DFT (r2SCAN) gives Ni3TlO4 (I4/m) a magnetization M of 0.00 Bohr magnetons per atom.
optB88-vdW+U gives cubic rubidium hexafluoromanganate(IV) a magnetization M of 0.33 Bohr magnetons per atom.
DFT (PBE) predicts that orthorhombic ScZrVMn (Pmmm, No. 47) (strained +4.5% in shear between [100] and [010]) (remark: not the ground state) has a magnetization M of 1.21 Bohr magnetons per atom.
DFT (PBEsol) predicts that tetragonal MnFePtNi (P4mm, No. 99) (biaxially strained by +3% in the (100) plane) has a magnetization M of 0.00 Bohr magnetons per atom.